Calculations on rhombohedral B5P3AsSb [R3m] with PET-OMAD-S (machine-learned potential) yield a GH of 104.6 GPa, a VRH Young's modulus of 251.8 GPa, a ν_VRH of 0.203, an empirically predicted hardness HV of 15.80 GPa, a longitudinal sound velocity vl (polycrystalline) of 8.045 km/s and a S-wave velocity of the polycrystalline material of 4.910 km/s.
With PET-OMat-S (machine-learned potential), we obtain for tetragonal RbLi2BaSe4 [I4mm] a GH of 13.88 GPa, a VRH Young's modulus of 36.08 GPa, an elastic tensor component C11 of 63.53 GPa, an elastic tensor component C12 of 22.51 GPa, an elastic tensor component C13 of 14.84 GPa and an elastic tensor component C33 of 44.79 GPa.
With PET-OMAD-S (machine-learned potential), we obtain for hexagonal Hf3Si3N8 [P-6] a GH of 51.04 GPa, a VRH Young's modulus of 137.4 GPa, an elastic tensor component C11 of 201.7 GPa, an elastic tensor component C12 of 136.6 GPa, an elastic tensor component C13 of 82.33 GPa and an elastic tensor component C33 of 348.2 GPa.
Calculations on Zn8S5Se3 [P3m1] with PET-OMat-S (machine-learned potential) yield a GH of 30.90 GPa, a VRH Young's modulus of 79.68 GPa, an elastic tensor component C11 of 106.8 GPa, an elastic tensor component C12 of 46.17 GPa, an elastic tensor component C13 of 34.95 GPa and an elastic tensor component C33 of 122.0 GPa.
Calculations on monoclinic Mg2CdZnO4 [Pm] with MACE-MPA-0 (machine-learned potential) yield a GH of 33.45 GPa and a VRH Young's modulus of 90.52 GPa.
Calculations on silver with MACE-MPA-0 (machine-learned potential) yield a GH of 26.23 GPa, a VRH Young's modulus of 71.14 GPa, an elastic tensor component C11 of 100.3 GPa, an elastic tensor component C12 of 73.50 GPa, an elastic tensor component C44 of 40.98 GPa and a ν_VRH of 0.356. In experiments on it, the shear modulus is 28 GPa (approximate), the Young's modulus is 82.7 GPa (isotropic), the C11 is 122 GPa (fcc), the C12 is 89.7 GPa (fcc, single crystal, 298 K), the C44 is 46.1 GPa (single crystal) and the Poisson's ratio is 0.37 (fcc).
With GGA-PBEsol, we obtain for wurtzite aluminum phosphide a GH of 43.93 GPa, a VRH Young's modulus of 112.8 GPa, an elastic tensor component C11 of 151.9 GPa, an elastic tensor component C12 of 61.43 GPa and an elastic tensor component C13 of 45.94 GPa.
With PET-MAD-S 1.6 (machine-learned potential), we obtain for monoclinic Ca4BiNbS8 [C2/m] a GH of 20.81 GPa and a VRH Young's modulus of 54.25 GPa.